Simulation summary

Pt6Si2Ge (P-6) was studied in r²SCAN (remark: doubtful: the cell and its end members may not have kept one structure), where its enthalpy of mixing ΔH$_{mix}$ from the P$\bar{6}$2m end members Pt$_2$Ge and Pt$_2$Si equals -10.07 meV atom⁻¹.